First-principles data

Within DFT (r2SCAN), ScHfPd2 (space group Fm-3m, no. 225) is found to have an energy of formation of -0.7 eV/atom.